DFT results

Q: What does HSE give for Cs3AgAuI (I4/mmm) (remark: doubtful: it includes the strain energy of another functional's geometry)?
A: The formation energy referenced to the P4/mmm phases of Cs3Au2I and Cs3Ag2I is 3.495 meV per atom.